First-principles data

Calculations on Mg4Ag3Zn2 in C2/m, monoclinic with r2SCAN meta-GGA yield a bulk modulus of 67 GPa.
Calculations on Sc3FePd2 in P4/mmm with r2SCAN meta-GGA yield an interband ε2 (0.5 eV) of 29, an interband ε2 (0.75 eV) of 28, an interband ε2 (1 eV) of 29, an interband ε2 (1.25 eV) of 24, an interband ε2 (1.5 eV) of 16 and an interband ε2 (2 eV) of 10.